DFT results

1. dissociation of adsorbed CH3C(CH3)OH into adsorbed CH3C(CH3)O and H on Ir(111): optB88-vdW//rev-vdW-DF2 (remark: the same calculation in rev-vdW-DF2 missed its lab check) activation energy (Ea) relative to the adsorbed reactant state 0.72 eV